Computed values

When ZrCo2Al (space group Pm-3m) is calculated with r2SCAN, the elastic constant C<sub>44</sub> is 80.60 GPa, the maximum local spin moment is 0.980 Bohr magnetons, the Hill-averaged Poisson ratio is 0.276, the polycrystalline longitudinal sound velocity is 6.063 km/s, the shear sound speed (polycrystalline) is 3.373 km/s and the Debye temperature from elastic wave velocities is 464.0 K. When a neutral Mg self-interstitial in intermetallic MgLa<sub>2</sub>Au<sub>3</sub>Ga<sub>4</sub> (space group P-4m2) (30 atoms per supercell, pure elements as reference) is calculated with r2SCAN, the defect formation energy is 2.0 eV. We ran PBEsol on B on the Ge site (site 1 of 2) in Ge<sub>2</sub>O<sub>8</sub>TiZr (space group Cmm2) (1-in-4 replacement) (remark: doubtful) and found that its total spin magnetic moment of the cell is 0.342 Bohr magnetons and its maximum local spin moment is 0.079 Bohr magnetons. We ran HSE06 on the C<sub>2</sub>SeSnV<sub>4</sub> (11-20) surface (space group P-6m2) (slab thickness = 7.7 Å) and found that its calculated bandgap is 0.0 eV. When intermetallic NbMo<sub>2</sub>Pt (space group Ama2) is calculated with LDA, the mean density of states in a window of roughly ±0.2 eV centred on E<sub>F</sub> is 1.201 states/eV per atom. We ran HSE06 on As<sub>5</sub>La<sub>8</sub>S<sub>3</sub> (space group R-3m) and found that its bulk modulus B<sub>0</sub> is 75 GPa. When the (100) surface of SrLaCo (space group Cmcm) (7.8 Å film) is calculated with HSE06 (remark: doubtful: it includes the strain energy of another functional's geometry), the specific surface energy is 0.4 J/m^2. When Bi on the Mn site in calcium manganese oxide Ca<sub>2</sub>MnO<sub>3</sub> (space group P-3m1) (1-in-4 replacement) is calculated with DD-RSH-CAM, the calculated largest spacing between adjacent energy levels near the Fermi level is 2.315 eV, the calculated electronic gap between occupied and empty levels is 1.585 eV and the maximum local spin moment is 4.669 Bohr magnetons. We ran HISS on the AsGa<sub>2</sub>Sb (1 0 0) surface (space group Pmn2<sub>1</sub>) (slab thickness = 6.2 Å) and found that its EA is 4.5 eV. When the manganese aluminum (1 1 0) surface (space group Pm-3m) (slab thickness = 6.2 Å) is calculated with mBEEF, the magnetic moment is 1.8 μB per atom. We ran r2SCAN+SOC on the point defect In_Si in Y₄SiPTe₂ (space group P2/m, #10) (site fraction 1/4) (remark: doubtful: it includes the strain energy of another functional's geometry) and found that its energy of substitution is 1.5 eV. When intermetallic Hf<sub>3</sub>CuGa<sub>3</sub> (space group C2/m) is calculated with SevenNet-l3i5 (machine-learned potential), the bulk modulus B<sub>0</sub> is 124 GPa. When a neutral vacant Al site (9-fold site) in intermetallic Sc<sub>3</sub>NiAl<sub>5</sub> (space group P31m) (cell size N<sub>atoms</sub> = 27) is calculated with HISS, the mean density of states in a window of roughly ±0.4 eV centred on E<sub>F</sub> is 0.310 states/eV per atom. When the AlP<sub>3</sub>Si (0 0 1) surface (space group Pnma) (slab thickness = 6.1 Å) is calculated with HSE06, the specific surface energy is 0.4 J/m^2. We ran r2SCAN on a neutral La vacancy (7-fold site) in La3Pd4 (space group P21/m) (28-atom cell, La-rich) and found that its defect formation energy is 2.9 eV. When the strontium calcium hafnium oxide Sr<sub>5</sub>CaHfO<sub>8</sub> (space group Immm) is calculated with MACE-MPA-0 (machine-learned potential), the bulk modulus B<sub>0</sub> is 84 GPa.